formula & system & theory & defect formation enthalpy ΔHf [eV] \\
\hline
portlandite CaH2O2 & neutral native Ca interstitial (Ca_i), pure-element reservoirs, 70-atom supercell & r2SCAN & 2.60 \\